Simulation summary

[the study of doping limits (r2SCAN+rVV10, against HSE06's band edges)] Cd₂Ge₂Sb₃P in No. 5: n-type dopability limit below the conduction-band minimum (CBM) = -0.26 eV, p-type Fermi level limit above E_v = -0.38 eV, larger of the n-type and p-type doping limits = -0.26 eV
[DFT-HSE06] K₂Pt(IO₃)₆ in No. 148: computed E_g = 4.07 eV